DFT results

compound, symmetry, theory, result
Sr2HfSnO6, Fm-3m, r2SCAN, EFG Vzz (Sr) 0.00 ×10²¹ V/m²; EFG Vzz (Hf) 0.00 ×10²¹ V/m²; EFG Vzz (Sn) 0.00 ×10²¹ V/m²; EFG Vzz (O) 3.76 ×10²¹ V/m²; electric field gradient asymmetry η at the oxygen nucleus 0.00; size of the O NMR quadrupolar coupling CQ 2.33 MHz
C6H7ClO3, Pnma, r2SCAN+rVV10, EFG Vzz (Cl) 6.32 ×10²¹ V/m²; electric field gradient asymmetry η at the chlorine nucleus 0.36; size of the Cl NMR quadrupolar coupling CQ 12.5 MHz; position of the highest-frequency peak in the chlorine NQR spectrum 6.38 MHz
bismuth oxyselenide (Bi2O2Se), I4/mmm, r2SCAN, EFG Vzz (Bi) -14.1 ×10²¹ V/m²; electric field gradient asymmetry η at the bismuth nucleus 0.00; size of the Bi NMR quadrupolar coupling CQ 144 MHz; position of the highest-frequency peak in the bismuth NQR spectrum 24.0 MHz; EFG Vzz (O) 0.073 ×10²¹ V/m²; electric field gradient asymmetry η at the oxygen nucleus 0.00
SrMg2WN4, Pmn21, r2SCAN, EFG Vzz (Sr) 5.66 ×10²¹ V/m²; electric field gradient asymmetry η at the strontium nucleus 0.95; size of the Sr NMR quadrupolar coupling CQ 41.7 MHz; position of the highest-frequency peak in the strontium NQR spectrum 6.42 MHz; EFG Vzz (Mg) 0.95 ×10²¹ V/m²; electric field gradient asymmetry η at the magnesium nucleus 0.11